HgRbCsF6 [No. 156], neutral O at an interstitial site, 27-atom supercell | DFT (PBEsol) | DOS within ~0.4 eV of EF 0.508 states/eV per atom
NiCo2 [No. 141], (001)-oriented surface, film thickness 5.2 Å | MEAM (force field) | surface energy 1.97 J m-2
TlKTe5 [No. 8], neutral Te self-interstitial, 28-atom supercell | DFT (PBEsol) (remark: doubtful) | DOS within ~0.4 eV of EF 0.272 states/eV per atom
SnInSb [No. 186], (11-20)-oriented surface, film thickness 4.2 Å | HISS | E_vac − EF 4.40 eV